compound & system & method & remark & result \\
\hline
bare β-Si3N4(0001) & surface Si atom (bonded to 4 N; 0.6 Å below the adsorbate-free surface's top heavy atom) beside reacted SF6 (split into F2S (on N) and 4 × F (on Si)), coverage 0.67 per nm² & r2SCAN ΔSCF on r2SCAN+rVV10 geometries & its lab check passed, but had no case like this; the surface is metastable, as it has a lower form; other products may be lower & Si 2p3/2 binding energy (referenced to the vacuum level of the adsorbate-free surface, calibrated to one measured line) 107.46 eV; Si 2p3/2 core-level shift with respect to the substrate line 0.65 eV; initial-state component of the Si 2p3/2 binding energy shift with respect to the substrate line 0.85 eV; Si 2p3/2 XPS shift due to final-state effects, measured from the substrate's own peak -0.20 eV \\
decomposition of CH3CH2CH2* into CH3CHCH2* and H* over the Mo/Si-terminated (110) facet of MoSi2 in its tetragonal phase & - & r2SCAN+rVV10//rev-vdW-DF2 & the same calculation in rev-vdW-DF2 missed its lab check & reaction barrier measured from the adsorbed reactant 1.10 eV \\